DFT results

At the r2SCAN+rVV10 level, gray antimony (Sb) shows a r2SCAN+rVV10 work of adhesion to MgO(001) of 0.31 J m⁻² and a γ_int with MgO(001) (r2SCAN+rVV10) of 1.25 J m⁻².
At the r2SCAN+rVV10 level, Sc4GaTe3 (P2/c) shows a r2SCAN+rVV10 work of adhesion to MgO(001) of 0.73 J m⁻², a γ_int with MgO(001) (r2SCAN+rVV10) of 1.24 J m⁻² and a W_ad/W_coh with MgO(001) (r²SCAN+rVV10) of 0.51.
According to r2SCAN+rVV10, L10 AgPd has a r2SCAN+rVV10 work of adhesion to MgO(001) of 1.55 J m⁻².
According to r2SCAN+rVV10, tetragonal N3Pb4Sc10 (I4/mmm, #139) has a r2SCAN+rVV10 work of adhesion to MgO(001) of 0.81 J m⁻².
At the r2SCAN+rVV10 level, hexagonal AlCHfTa (P-6m2, #187) shows a r2SCAN+rVV10 work of adhesion to MgO(001) of 1.16 J m⁻² and a W_ad/W_coh with MgO(001) (r²SCAN+rVV10) of 0.25.
At the r2SCAN+rVV10 level, cubic CuLi2Sn (F-43m, #216) (partner: MgO(001), face: (1 1 0)) shows a r2SCAN+rVV10 work of adhesion to MgO(001) of 0.51 J m⁻², a W_ad/W_coh with MgO(001) (r²SCAN+rVV10) of 0.26 and a γ_int with MgO(001) (r2SCAN+rVV10) of 1.74 J m⁻².
At the r2SCAN+rVV10 level, TaV (Pm-3m) (partner: MgO(001), face: (0 0 1)) shows a r2SCAN+rVV10 work of adhesion to MgO(001) of 2.34 J m⁻².
At the r2SCAN+rVV10 level, TaAs (I41md) shows a r2SCAN+rVV10 work of adhesion to MgO(001) of 0.82 J m⁻² and a W_ad/W_coh with MgO(001) (r²SCAN+rVV10) of 0.17.